Crystal; Space group; Case; Theory; Remark; Result
Ag-Pb compound AgPb; #221; (110) slab, thickness t = 10.3 Å; revPBE; -; density of states within about 0.2 eV of the Fermi energy 0.512 states/eV per atom
In₂PAs; #31; Se_{As} defect, 1 out of 8; LDA; doubtful: it includes the strain energy of another functional's geometry; substitutional energy -0.13 eV
LiCu₂P₂ (lithium copper phosphide); #139; -; AM05; -; density of states within about 0.4 eV of the Fermi energy 0.202 states/eV per atom
TaWS₄ (tantalum tungsten sulfide); #187; V_{W}⁰ defect, calculated in a cell of 24 atoms; r2SCAN+rVV10; -; density of states within about 0.4 eV of the Fermi energy 0.607 states/eV per atom
sodium tetraselenophosphate (Na₃PSe₄); #114; Sb_{P} defect, 1 out of 4; SevenNet-0 (machine-learned potential); -; substitutional energy 0.05 eV
magnesium monoxide (MgO); -; thin (001)-oriented layer, approximately 10 Å thick, with Cu on the outermost Mg sites; GGA-PBEsol; -; work function φ 5.41 eV
Ge2Si; C2/m; (100) surface, 18.0 Å film, hydrogen-capped; GGA-PBE; -; valence band maximum below the vacuum level 4.38 eV
MoSeTe; Pnma; sheet, 3 layers; LDA; -; valence band maximum below the vacuum level 5.12 eV
SiGe; #51; (100) slab, 7.9 Å thick hydrogen-passivated film; GGA-PBE; -; excess energy per unit surface area vs. the bulk and free H₂ molecules 0.231 J m-2
Al₃In₃Ga₂N₈ (aluminum indium gallium nitride); #8; -; GGA-PBEsol; -; mixing energy relative to In₃GaN₄ and Al₃GaN₄ in the Pm structure 57.39 meV per atom
HfTiN (hafnium titanium nitride); #65; -; GGA-PBE; -; bulk modulus B 198 GPa
titanium monosilicide (TiSi); #65; (100) slab, thickness t = 9.0 Å; GGA-PBEsol; -; work function φ 3.93 eV
Sc₃GaO₆ (scandium gallium oxide); #146; -; GGA-PBE; doubtful: it includes the strain energy of another functional's geometry; ΔEf -3.06 eV per atom
CdZnTe₂ (cadmium zinc telluride); #156; V_{Cd}⁰ defect, 36-atom supercell, referenced to the pure elements; MACE-MPA-0 (machine-learned potential); -; defect formation enthalpy ΔHf 1.66 eV
Ta₃NbO₁₀ (tantalum niobium oxide); #6; -; LDA; -; cell volume per atom 16.6 Å3/atom
In₃P₂Sb; #44; -; PET-OMat-S (machine-learned potential); -; cell volume per atom 29.5 Å3/atom